DFT results

Q: What does r²SCAN+rVV10 give for Cs3Lu2Cl9 (R3m)?
A: The magnetic moment per atom is 0.00 μB/atom.

Q: What does PBE give for CaZrIr4 (F-43m)?
A: The magnetic moment per atom is 0.00 μB/atom.

Task: estimate the r2SCAN result for KCo3Se6 (Cm).
Answer: magnetic moment per atom 0.00 μB/atom

Q: What does PBE give for cubic YCu4In (F-43m)?
A: The magnetic moment per atom is 0.00 μB/atom.